{"compound": "AuCsC2", "space_group": "No. 123", "system": "(110) surface plane, 6.7-Å-thick slab", "method": "PET-MAD-S 1.6 (machine-learned potential)", "surface energy [J/m²]": 0.2}